DFT results

Compound, Symmetry, Theory, Result
TiPdGe, P63mc, DFT (r2SCAN), field gradient Vzz (Ti) -2.39 ×10²¹ V/m²; field gradient's asymmetry (Ti) 0.10; quadrupole coupling size (Ti) 14.3 MHz; highest NQR line (Ti) 3.06 MHz; field gradient Vzz (Pd) 0.26 ×10²¹ V/m²; field gradient's asymmetry (Pd) 0.80
CaMg₂PtAl₃Ge₂, "Amm2, No. 38", DFT (r2SCAN), nearest neighbours (Pt–Al) 2.55 Å; nearest neighbours (Al–Ge) 2.59 Å; nearest neighbours (Mg–Pt) 2.71 Å; nearest neighbours (Ca–Ge) 2.95 Å
Na₄TlCu₃F₁₂, "Im-3, No. 204", r2SCAN+U, "electrons per atom (filled shells, Tl 6s) 1.9; band centre from the Fermi level (filled shells, Tl 6s) -1.78 eV; electrons per atom (filled shells, Tl 6p) 0.4; band centre from the Fermi level (filled shells, Tl 6p) -2.52 eV; electrons per atom (filled shells, Cu 3d) 8.9; band centre from the Fermi level (filled shells, Cu 3d) -3.17 eV"
Sc₂Ni₃Zn₄, "Fmmm, No. 69", DFT (r2SCAN), volume 14.3 Å³ per atom
Sc₂Pt₄GaSi, "Amm2, No. 38", DFT (r2SCAN), shear modulus 67.7 GPa; Young's modulus 180 GPa; Poisson ratio 0.33; density 12.4 g/cm³; hydrostatic bulk modulus 175 GPa; universal anisotropy index 1.4
BaSrBiO4, I4mm, DFT (r2SCAN), density 6.70 g/cm³
Ta₆WAl, "Pm-3, No. 200", DFT (r2SCAN), states at Fermi level with spin-orbit coupling 0.86 per eV per atom; cohesive energy with spin-orbit coupling 7.14 eV/atom
Zr2Mo4C3As3, C2/c, DFT (r2SCAN), states at the Fermi level per eV per atom of its element (Zr 4d) 0.28; states at the Fermi level per eV per atom of its element (Mo 4d) 0.93; states at the Fermi level per eV per atom of its element (C 2p) 0.089; states at the Fermi level per eV per atom of its element (As 4s) 0.012; states at the Fermi level per eV per atom of its element (As 4p) 0.17
AgMg(SO₄)₂, "P2₁/c, No. 14", DFT (r2SCAN), shear modulus 35.4 GPa; Young's modulus 89.2 GPa; Poisson ratio 0.26; density 3.59 g/cm³; hydrostatic bulk modulus 57.5 GPa; universal anisotropy index 0.62
FePd8Ga2, C2/m, DFT (r2SCAN), nearest neighbours (Pd–Ga) 2.48 Å; nearest neighbours (Fe–Pd) 2.55 Å
RbSrI2Br, P4/mmm, r2SCAN+rVV10, electron density of states mass 0.38 m_e; effective density of conduction states at 300 K 5.9e+18 per cm³; distance to the next conduction band 0.58 eV; hole mass 1.4 m_e; hole density of states mass 2.7 m_e; effective density of valence states at 300 K 1.1e+20 per cm³
SrPdCr₂O₈, "P-3, No. 147", hybrid DFT (HSE06), calculated least direct gap 2.88 eV